Computed values

DFT (r2SCAN) gives an O vacancy with added 2 F near the interface of amorphous Al2O3 on amorphous InGaZn4O7 (6.4 Å into the amorphous InGaZn4O7 from interface 1) (remark: one site in one model; shallow levels aren't counted) a thermodynamically stable charge state for all Fermi levels in the gap of amorphous InGaZn4O7 of 0.00 e.